With r2SCAN, we obtain for ZrTi5Pd6 (Cmmm) a paramagnetic Curie–Weiss temperature of 177 K.
With r²SCAN+rVV10, we obtain for Fm-3m NaCl(110) on P3221 SiO2(10-10) a separation work of 0.17 J m-2, a minimum distance across the interface d_min of 3.06 Å and an interface dipole potential step ΔV of 0.25 eV.
With r²SCAN+U shifted to the HSE06 gap, we obtain for triclinic FeSc₂VO₆ (P1) a RI at 589 nm of 2.00 and a direct-transition absorption coefficient α(589 nm) of 7.8 per μm.
Calculations on gold-197 Mössbauer spectra of orthorhombic Ba₂AuPaTe₅ (Cmc2₁) with r²SCAN+rVV10 yield a Mössbauer quadrupole splitting of gold of 1.59 mm/s, an electric field gradient (EFG) V_zz at gold nuclei of 14.1 ×10²¹ V/m² and an EFG asymmetry (Au) of 0.59.
Calculations on conduction-band electrons in monoclinic Nb₂P₄O₁₅ (P2₁) with HSE06 with spin–orbit coupling (remark: The electrons are so heavy that they may hop rather than move in bands, which the calculation assumes) yield a Seebeck coefficient S at T = 300 K and doping concentration 1e+21 cm⁻³ of -71 uV/K.
Calculations on osmium-189 Mössbauer spectra of double perovskite Ba₂ScOsO₆ with r2SCAN yield an Os quadrupole interaction eQV_zz of -0.07 mm/s, an electric field gradient (EFG) V_zz at osmium nuclei of -0.102 ×10²¹ V/m² and an EFG asymmetry (Os) of 0.00.
With r²SCAN+rVV10, we obtain for monoclinic AgAuH₂F₈ (C2/m) an electric field gradient (EFG) V_zz at gold nuclei of 2.13 ×10²¹ V/m², an EFG asymmetry (Au) of 0.44, an unsigned quadrupole coupling constant (QCC) of Au of 28.2 MHz and a highest pure quadrupole resonance frequency of gold of 14.6 MHz.
Calculations on monoclinic La₂CoSn₂ (C2/m) with r2SCAN yield a T_N of 98 K, a mean-field transition temperature T_MF of 128 K, a paramagnetic Curie–Weiss temperature of 8.7 K, a spin-wave bandwidth of 105 meV and a maximum magnon velocity of 38 km/s.
With DD-RSH-CAM, we obtain for interstitial H in orthorhombic Ba₃CaSi₂ (Ibam) (remark: further charges may be stable) a (+1/-1) defect level above the top of the valence band of 0.17 eV and a (+1/-1) defect level below the bottom of the conduction band of 0.06 eV.
With r²SCAN with spin–orbit coupling, we obtain for monoclinic SrCrN₂ (P2₁/c) a magnetocrystalline anisotropy energy per unit volume of 0.079 MJ/m³ and a magnetic anisotropy energy (MAE) of 0.029 meV per magnetic atom.
Calculations on Mg on In's site in InGaN2 (Pmc21) (in equilibrium with the phases into which the crystal would decompose) with r²SCAN with HSE06 band edges yield an E_form (E_F at midgap) of 1.07 eV.
Calculations on V5Cr4Fe (P4/mmm) with r²SCAN with spin–orbit coupling yield a magnetocrystalline anisotropy energy per unit volume of -0.059 MJ/m³ and a magnetic anisotropy energy (MAE) of -0.0047 meV per magnetic atom.
Calculations on Zr-site Nb in monoclinic ZrTiO₄ (P2/c) with r²SCAN with HSE06 band edges (remark: further charges may be stable) yield a (+1/0) defect level above the top of the valence band of 3.59 eV and a (+1/0) defect level below the bottom of the conduction band of 1.15 eV.
Calculations on monoclinic K₂Cr₂UTe₆ (C2/m) with r²SCAN+rVV10 yield a mean net atomic charge of K from Bader analysis of 0.79 e, a mean net atomic charge of Cr from Bader analysis of 1.04 e, a mean net atomic charge of U from Bader analysis of 1.76 e and a mean net atomic charge of Te from Bader analysis of -0.91 e.
With r2SCAN, we obtain for orthorhombic La₂Mg₄CoIr (Amm2) an EFG asymmetry (Co) of 0.59, an electric field gradient (EFG) V_zz at iridium nuclei of 29.4 ×10²¹ V/m² and an EFG asymmetry (Ir) of 0.95.
Calculations on iridium-193 Mössbauer spectra of hexagonal Zr₃NiIrAuZn₃ (P6̄) with r2SCAN yield a Mössbauer quadrupole splitting of iridium of 6.11 mm/s, an electric field gradient (EFG) V_zz at iridium nuclei of 39.6 ×10²¹ V/m² and an EFG asymmetry (Ir) of 0.00.
Calculations on Hf-site Al in tetragonal Hf₃GeO₈ (I4̄2m) (site 4d at 0 0.5 0.25, in the growth that favours it most) with r²SCAN with HSE06 band edges yield an E_form (E_F at midgap) of -0.22 eV.
Calculations on hexagonal Ti₃Fe₂Al₃ (P6̄2m) with r²SCAN with spin–orbit coupling yield an orbital moment per Ti atom (M ∥ c) of -0.013 μB.
Calculations on p-type transport in monoclinic CsC₂N₅ (C2/c) with HSE06 with spin–orbit coupling (remark: The holes are so heavy that they may hop rather than move in bands, which the calculation assumes) yield a Seebeck coefficient S at T = 900 K and doping concentration 1e+18 cm⁻³ of 790 uV/K, a Seebeck coefficient S at T = 900 K and doping concentration 1e+19 cm⁻³ of 591 uV/K, a Seebeck coefficient S at T = 900 K and doping concentration 1e+20 cm⁻³ of 392 uV/K and a Seebeck coefficient S at T = 900 K and doping concentration 1e+21 cm⁻³ of 187 uV/K.
In the lab, Cu2ZnSiS4 (Pmn21) shows a smallest direct gap of 3.48 eV (wurtz-stannite, single crystal, E parallel to c, extrapolated to 0 K, piezoreflectance). With G₀W₀@r²SCAN, plus r²SCAN's shift by spin-orbit coupling, we obtain for Cu2ZnSiS4 (Pmn21) (on the r2SCAN structure) a theoretical min. direct gap of 2.76 eV.
Calculations on Co2Ni6Ir (C2/m) with r2SCAN yield an electric field gradient (EFG) V_zz at iridium nuclei of 4.31 ×10²¹ V/m² and an EFG asymmetry (Ir) of 0.69.
With HSE06 with spin–orbit coupling, we obtain for holes in LaAgTiO4 (P4/nmm) a Seebeck coefficient S at T = 600 K and doping concentration 1e+18 cm⁻³ of 785 uV/K, a Seebeck coefficient S at T = 600 K and doping concentration 1e+19 cm⁻³ of 587 uV/K, a Seebeck coefficient S at T = 600 K and doping concentration 1e+20 cm⁻³ of 390 uV/K and a Seebeck coefficient S at T = 600 K and doping concentration 1e+21 cm⁻³ of 202 uV/K.
Calculations on tetragonal Pt₅Ag₂ZnB₂ (P4/mbm) with r2SCAN yield an EFG asymmetry (Ag) of 0.15.
With r2SCAN, we obtain for hexagonal Mg₃PtAu₂Ga₃ (P6̄2m) an electric field gradient (EFG) V_zz at platinum nuclei of 17.1 ×10²¹ V/m² and an EFG asymmetry (Pt) of 0.00.
With r²SCAN with spin–orbit coupling, we obtain for TaFe2B2 (I4/mmm) an orbital magnetic moment of boron with spins along the a axis of -0.004 μB.
With r2SCAN, we obtain for MnAuSb2 (Pm) an electric field gradient (EFG) V_zz at gold nuclei of -2.97 ×10²¹ V/m² and an EFG asymmetry (Au) of 0.17.
With r²SCAN+rVV10, we obtain for the 197Au Mössbauer spectrum of LaAuBi (P63/mmc) a Mössbauer quadrupole splitting of gold of -1.28 mm/s, an electric field gradient (EFG) V_zz at gold nuclei of -12.0 ×10²¹ V/m² and an EFG asymmetry (Au) of 0.00.
With r2SCAN, we obtain for trigonal Hf₂CuAuGa₂ (P3m1) an electric field gradient (EFG) V_zz at gold nuclei of 1.83 ×10²¹ V/m² and an EFG asymmetry (Au) of 0.00.
With r²SCAN+rVV10 shifted to the HSE06 gap, we obtain for hexagonal WMoSe₂S₂ (P6̄m2) a direct-transition absorption coefficient α(589 nm) of 6.8 per μm.
Calculations on CdGa4As4S (R3m) with r2SCAN yield a root mean square atomic displacement (S, ∥ c, 298 K) of 0.092 Å and a root-mean-square displacement of sulfur perpendicular to the c axis at 298 K of 0.110 Å.
Calculations on HgTi(AsO4)2 (C2/m) with r2SCAN yield an electric field gradient (EFG) V_zz at mercury nuclei of -53.1 ×10²¹ V/m², an EFG asymmetry (Hg) of 0.21, an unsigned quadrupole coupling constant (QCC) of Hg of 497 MHz and a highest pure quadrupole resonance frequency of mercury of 250 MHz.
Calculations on tetragonal LaCeCu₂O₂S₂ (P4mm) with r2SCAN yield an occupation n_4f per Ce atom of 1.2, a Ce 4f-band center vs. VBM (occupied states) of -0.60 eV, an occupation n_3d per Cu atom of 9.8, a Cu 3d-band center vs. VBM (occupied states) of -3.34 eV, an occupation n_2p per O atom of 4.6 and an O 2p-band center vs. VBM (occupied states) of -4.78 eV.